* tungsten cobalt germanide (WCoGe) in Pnma: r2SCAN modulus of elasticity in shear 86 GPa, Young modulus 230 GPa